Calculated properties

Crystal	System	Method	Remark	Result
amorphous 2:1:1 indium-gallium-zinc oxide	O atom (bonded to 2 In and 2 Ga at 1.89 to 2.45 Å), melt-quench model no. 3, without defects	LAK on r2SCAN geometries	such values missed their lab check; a learned potential made the glass	¹⁷O quadrupolar coupling constant C_Q 3.00 MHz
gas-phase dissociative ionization e⁻ + HfF(NMe2)2 → Hf(NMe2)2⁺ + F + 2 e⁻	-	ωB97M-V//ωB97X-D3(BJ)	not checked against measurements	thermochemical threshold at 0 K 12.52 eV